DFT results

formula	symmetry	system	method	formation energy with the Fermi level at midgap [eV]
Ag2Al2TeSe3	C2	N on Te's site, in the growth that favours it most	r2SCAN+rVV10 with HSE06 band edges	2.26
PtI3	C2/c	iodine-site tellurium (Te_I), at (0.14, 0.1, 0.12), Wyckoff 8f, μ_i from equilibrium with the crystal's decomposition phases	r2SCAN+rVV10 with HSE06 band edges	0.69